First-principles data

Pt incorporated on the Pd sublattice (Pt_{Pd}) (next to 5 Mn and 9 Pd) in Pd3Mn2 in I4/mmm (Pt doping level: 16.7%) was studied in r2SCAN (remark: not the ground state; doubtful: the cells may differ in a second way, such as a distortion that only some of them made, so their differences needn't come from the stated change), where its unit cell dimension a equals 3.004 Å, its cell length c equals 16.62 Å, its average nearest-neighbor distance at the 14-coordinate dopant site equals 2.895 Å and its volume change per atom equals -0.179 %.
The (11-20) surface of HfLa2MgO6 in R-3 (8.6 Å thick film) was studied in HSE06 (remark: doubtful: the reference from which the result counts may be unsound), where its E_surf equals 1.1 J/m2.
Nb2V2CN3 in P3m1 was studied in r2SCAN, where its DOS within ~0.2 eV of EF equals 0.392 states/eV per atom.
Within LDA, Pd2MnO6 in P-31m is found to have a conduction-band effective mass of 0.75 m0.
Within r2SCAN, Ir incorporated on the Co sublattice (Ir_{Co}) in AlCuCoTa in P4mm (1/8 substitution) is found to have a ΔE_sub of -1.0 eV.
Ag4Zr in Immm was studied in SevenNet-0 (machine-learned potential), where its formation enthalpy equals 0.0 eV atom⁻¹.
Within HISS+SOC, the (100) surface of InCuTe2 in Pmn21 (8.8 Å thick film) is found to have a conduction band minimum below the vacuum level of 3.9 eV.
Neutral antisite As on the Cu sublattice (As_{Cu}) (4-fold site) in AuCu3La2As4 in P-4m2 (vs. pure elements, 40 atoms/cell) was studied in HSE06 (remark: doubtful: it includes the strain energy of another functional's geometry), where its energy of formation equals 2.5 eV.